[LAK ΔSCF on r²SCAN geometries] amorphous InGaZnO4 cooled from the melt at 270 K/ps, O atom (neighbours Ga at 1.88 Å (which has 4 O), Ga at 1.97 Å (5 O), In at 2.24 Å (5 O), In at 2.55 Å (6 O)), quenched sample no. 3, free of defects (remark: not checked against measurements; a learned potential made the glass): O 1s chemical shift in binding energy, referenced to the average of all O sites in the defect-free film = 0.20 eV